With r2SCAN, we obtain for Cs2PuF6 (P-3m1, No. 164) a distance between the nearest plutonium and fluorine atoms of 2.16 angstrom and a distance between the nearest cesium and fluorine atoms of 3.06 angstrom.
With r2SCAN, we obtain for Sc2RhSn6 (Cmmm, No. 65) a distance between the nearest rhodium and tin atoms of 2.72 angstrom, a d_NN(Sn–Sn) of 2.94 angstrom and a distance between the nearest scandium and tin atoms of 3.09 angstrom.
With r2SCAN, we obtain for La2Au4Ga3Si (P-4m2, No. 115) a distance between the nearest gold and gallium atoms of 2.54 angstrom, a distance between the nearest gold and silicon atoms of 2.56 angstrom and a distance between the nearest lanthanum and gallium atoms of 3.38 angstrom.
Calculations on NaCuMnSe2S (Cmcm) with r2SCAN yield a distance between the nearest copper and sulfur atoms of 2.26 angstrom, a distance between the nearest copper and selenium atoms of 2.37 angstrom, a distance between the nearest manganese and selenium atoms of 2.55 angstrom and a distance between the nearest sodium and sulfur atoms of 2.93 angstrom.
With r2SCAN+U, we obtain for cupric ferrite (CuFe2O4) (P4122, No. 91) a distance between the nearest iron and oxygen atoms of 1.86 angstrom and a distance between the nearest copper and oxygen atoms of 1.97 angstrom.
Calculations on elpasolite Rb2NaInF6 with r2SCAN yield a distance between the nearest indium and fluorine atoms of 2.08 angstrom, a distance between the nearest sodium and fluorine atoms of 2.25 angstrom and a distance between the nearest rubidium and fluorine atoms of 3.06 angstrom.
Calculations on MgPtGa6 (C2/m, No. 12) with r2SCAN yield a distance between the nearest platinum and gallium atoms of 2.53 angstrom, a d_NN(Ga–Ga) of 2.54 angstrom and a distance between the nearest magnesium and platinum atoms of 2.78 angstrom.
With r2SCAN, we obtain for Sr2Ni3CuAs4 (P-4m2, No. 115) a distance between the nearest nickel and arsenic atoms of 2.40 angstrom, a distance between the nearest copper and arsenic atoms of 2.49 angstrom and a distance between the nearest strontium and arsenic atoms of 3.21 angstrom.
With r2SCAN, we obtain for FeGaV3Se8 (R3m, No. 160) a distance between the nearest iron and selenium atoms of 2.40 angstrom, a distance between the nearest gallium and selenium atoms of 2.41 angstrom and a distance between the nearest vanadium and selenium atoms of 2.44 angstrom.
With r2SCAN+rVV10, we obtain for C12H24Br8Fe3N24 (P-3) a distance between the nearest carbon and hydrogen atoms of 1.08 angstrom, a d_NN(N–N) of 1.29 angstrom, a distance between the nearest carbon and nitrogen atoms of 1.33 angstrom, a distance between the nearest iron and nitrogen atoms of 1.96 angstrom and a distance between the nearest iron and bromine atoms of 2.33 angstrom.
With r2SCAN+rVV10, we obtain for ordered Rb0.5K0.5CdP (P-3m1, No. 164) a distance between the nearest cadmium and phosphorus atoms of 2.54 angstrom, a distance between the nearest potassium and cadmium atoms of 3.51 angstrom and a distance between the nearest rubidium and phosphorus atoms of 3.65 angstrom.
Calculations on Li2ZrGeO (P4/mmm, No. 123) with r2SCAN yield a distance between the nearest lithium and oxygen atoms of 1.96 angstrom, a distance between the nearest zirconium and oxygen atoms of 2.18 angstrom and a distance between the nearest zirconium and germanium atoms of 2.78 angstrom.
With r2SCAN, we obtain for Rb2ZnH4 (Pnma, No. 62) a distance between the nearest zinc and hydrogen atoms of 1.64 angstrom and a distance between the nearest rubidium and hydrogen atoms of 2.89 angstrom.
Calculations on Yb3Pd2Ga9 (Immm) with r2SCAN yield a d_NN(Ga–Ga) of 2.54 angstrom, a distance between the nearest palladium and gallium atoms of 2.62 angstrom and a distance between the nearest ytterbium and gallium atoms of 3.04 angstrom.
Calculations on AgCu(NH3)4(SCN)3 (C2/m) with r2SCAN+rVV10 yield a distance between the nearest nitrogen and hydrogen atoms of 1.02 angstrom, a distance between the nearest carbon and nitrogen atoms of 1.17 angstrom, a distance between the nearest carbon and sulfur atoms of 1.63 angstrom, a distance between the nearest copper and nitrogen atoms of 2.02 angstrom and a distance between the nearest silver and sulfur atoms of 2.56 angstrom.
With r2SCAN, we obtain for Dy5Tl3 (P63/mcm, No. 193) a distance between the nearest dysprosium and thallium atoms of 3.14 angstrom.
Calculations on K2WBr4Cl2 (C2/m, No. 12) with r2SCAN+U+rVV10 yield a distance between the nearest tungsten and chlorine atoms of 2.37 angstrom, a distance between the nearest tungsten and bromine atoms of 2.56 angstrom and a distance between the nearest potassium and chlorine atoms of 3.20 angstrom.
With r2SCAN, we obtain for BaCa2LaIr (P4/mmm, No. 123) a distance between the nearest lanthanum and iridium atoms of 2.76 angstrom, a distance between the nearest calcium and iridium atoms of 2.92 angstrom and a distance between the nearest barium and calcium atoms of 4.02 angstrom.
With r2SCAN, we obtain for Hf5Ge4 (P63/mcm, No. 193) a distance between the nearest hafnium and germanium atoms of 2.65 angstrom and a d_NN(Hf–Hf) of 2.81 angstrom.
Calculations on LaY2Ru (Cmcm, No. 63) with r2SCAN yield a distance between the nearest lanthanum and ruthenium atoms of 2.72 angstrom and a distance between the nearest yttrium and ruthenium atoms of 2.94 angstrom.
Calculations on Cs3KPu2Br9 (C2/m, No. 12) with r2SCAN+rVV10 yield a distance between the nearest plutonium and bromine atoms of 2.85 angstrom, a distance between the nearest potassium and bromine atoms of 3.08 angstrom and a distance between the nearest cesium and bromine atoms of 3.74 angstrom.
Calculations on LaAlUO6 (P-31c, No. 163) with r2SCAN yield a distance between the nearest aluminum and oxygen atoms of 1.93 angstrom, a distance between the nearest uranium and oxygen atoms of 2.08 angstrom and a distance between the nearest lanthanum and oxygen atoms of 2.46 angstrom.
Calculations on CoNi4Rh2Ir (P2/m, No. 10) with r2SCAN yield a distance between the nearest cobalt and nickel atoms of 2.52 angstrom, a distance between the nearest nickel and iridium atoms of 2.55 angstrom, a distance between the nearest nickel and rhodium atoms of 2.58 angstrom and a d_NN(Rh–Rh) of 2.58 angstrom.
Calculations on Cs2RuF6 (I4/mmm, No. 139) with r2SCAN yield a distance between the nearest ruthenium and fluorine atoms of 1.89 angstrom and a distance between the nearest cesium and fluorine atoms of 3.19 angstrom.